First-principles data

Within r2SCAN+rVV10, a surface O atom (bonded to H and Si, and to Hf of the adsorbate; level with the adsorbate-free surface's top heavy atom) beside the adsorbed product of the step Hf-O-H* + GaMe3 → Hf-O-GaMe2* + CH4 (earlier: HfCl4 binds at O-H and loses Cl as HCl, then H2O replaces the grafted group's Cl with OH, releasing HCl (three times)) on (101) surface of α-cristobalite SiO2 with a single-silanol density of 4.9 nm⁻² (coverage = 0.61/nm2) (remark: the product may have lower forms) is found to have a r(O-H) of 0.97 Å, a r(O-Si) of 1.67 Å and an oxygen–hafnium bond distance to the adsorbate of 2.29 Å.